crystal  symmetry  functional  remark  result
HgGeSb2  I-42d  r2SCAN+rVV10  metallic, and in good metals electrons carry most of the heat  ratio of bulk modulus to shear modulus 2.14; longitudinal speed of sound 3.44 km s⁻¹; transverse sound velocity 1.84 km s⁻¹; average sound velocity 2.06 km s⁻¹; ΘD 195 K; lower limit of lattice thermal conductivity 0.40 W/m-K
Sr2CoPdIn4  Amm2  r²SCAN  -  average volume per atom 24.7 A^3/atom
Li4(BH4)(NH2)3  I213  r²SCAN  -  ΔE(VB1–VB2) 0.00 eV
KCeHgCl6  P-31c  r2SCAN+rVV10  -  normalized first moment of the occupied Hg 5d projected density of states about the VBM -7.28 eV; n(Cl 3p) per atom summed over filled states 5.5; normalized first moment of the occupied Cl 3p projected density of states about the VBM -3.67 eV
ScAu4ZnAl2  R-3m  r²SCAN  metallic, and in good metals electrons carry most of the heat  ratio of bulk modulus to shear modulus 3.98; longitudinal speed of sound 3.65 km s⁻¹; transverse sound velocity 1.58 km s⁻¹; average sound velocity 1.79 km s⁻¹; ΘD 207 K; lower limit of lattice thermal conductivity 0.57 W/m-K
Na3LiPu2Se6  C2/m  HSE  -  calculated Eg 1.15 eV
V4AuGaN2  P-6m2  r²SCAN  -  n(Ga 4p) per atom summed over filled states 2.3; centre of gravity of the occupied Ga 4p states with respect to the Fermi energy -3.54 eV; n(N 2p) per atom summed over filled states 4.1; centre of gravity of the occupied N 2p states with respect to the Fermi energy -6.55 eV
Ba4BiAs2  I-42d  r2SCAN+rVV10  -  closest Ba–As contact distance 3.30 angstrom; closest Ba–Bi contact distance 3.47 angstrom